[BEEF-vdW] Gd₃Pd₃CdSn₂ (space group #38) (remark: doubtful: it includes the strain energy of another functional's geometry): enthalpy of mixing ΔH_mix from the P6̄2m end members GdPdSn and GdPdCd = 9.895 meV/atom